{"compound": "B19 NbPt", "system": "under uniaxial strain of -0.8% in the [001] direction", "method": "DFT-PBEsol", "density of states within about 0.2 eV of the Fermi level [states/eV per atom]": 0.825, "mean Fermi velocity [10⁵ m/s]": 4.194, "energy relative to the unstrained cell [meV/atom]": 1.063, "uniaxial stress, positive in tension [GPa]": -2.778}
{"compound": "vacancy-ordered double perovskite cesium hexachloroplumbate(IV)", "method": "B3PW91", "calculated band gap [eV]": 2.78}
{"compound": "strontium tetrasulfide (SrS4)", "space_group": "#15", "method": "DFT (LDA)", "remark": "doubtful: it includes the strain energy of another functional's geometry", "formation energy [eV/atom]": -0.84}
{"compound": "silicon carbide (SiC)", "space_group": "#136", "measured": "SiC (4H, P63mc): band gap 3.27 eV (indirect)", "method": "PBE0", "calculated band gap [eV]": 3.71}
{"compound": "Cd5Mn3Se4Te4", "space_group": "R3m", "system": "on the lattice of Cd5Zn3Se4Te4", "method": "DFT-PBEsol", "mean distance to the nearest neighbour [Å]": 2.621, "mean distance from the Mn site to its 4 nearest neighbours [Å]": 2.602}
{"compound": "RbAsCl4", "space_group": "#5", "method": "DFT-r2SCAN", "highest zone-centre vibration of the computed cell [cm⁻¹]": 380.0}
{"compound": "VSnS2Se2", "space_group": "#164", "system": "with the lattice vectors of NbSnS2Se2", "method": "rVV10", "net magnetic moment [μB/atom]": 0.17}
{"compound": "TiAu3", "space_group": "#166", "method": "MACE-MPA-0 (machine-learned potential)", "volume [Å³/atom]": 17.8}